{"formula": "Bi2Ag2LiCs3", "sg": "C2/m", "xc": "HSE06 with spin-orbit coupling", "minimum direct gap minus fundamental gap from HSE06 with spin-orbit coupling [eV]": 0.35, "decrease in the HSE06 bandgap on including SOC [eV]": 0.23}
{"formula": "Zn3As2", "sg": "P42/nmc", "xc": "HSE06 with spin-orbit coupling", "minimum direct gap minus fundamental gap from HSE06 with spin-orbit coupling [eV]": 0.00, "decrease in the HSE06 bandgap on including SOC [eV]": 0.11}
{"formula": "MgSiPoTe4", "sg": "I-4", "xc": "HSE06 with spin-orbit coupling", "minimum direct gap minus fundamental gap from HSE06 with spin-orbit coupling [eV]": 0.21, "decrease in the HSE06 bandgap on including SOC [eV]": 0.38}
{"formula": "ScLiRb2Sb2", "sg": "P-4m2", "xc": "HSE06 with spin-orbit coupling", "minimum direct gap minus fundamental gap from HSE06 with spin-orbit coupling [eV]": 0.30, "decrease in the HSE06 bandgap on including SOC [eV]": 0.11}
{"formula": "Cd2MgS3", "sg": "Imm2", "xc": "HSE06 with spin-orbit coupling", "minimum direct gap minus fundamental gap from HSE06 with spin-orbit coupling [eV]": 0.00, "decrease in the HSE06 bandgap on including SOC [eV]": 0.01}
{"formula": "CsPbBi", "sg": "C2221", "xc": "HSE06 with spin-orbit coupling", "minimum direct gap minus fundamental gap from HSE06 with spin-orbit coupling [eV]": 0.05, "decrease in the HSE06 bandgap on including SOC [eV]": 0.36}
{"formula": "MgPo", "sg": "P63mc", "xc": "HSE06 with spin-orbit coupling", "minimum direct gap minus fundamental gap from HSE06 with spin-orbit coupling [eV]": 0.00, "decrease in the HSE06 bandgap on including SOC [eV]": 0.80}
{"formula": "TiCu4S4", "sg": "I-42m", "xc": "HSE06 with spin-orbit coupling", "minimum direct gap minus fundamental gap from HSE06 with spin-orbit coupling [eV]": 0.06, "decrease in the HSE06 bandgap on including SOC [eV]": 0.01}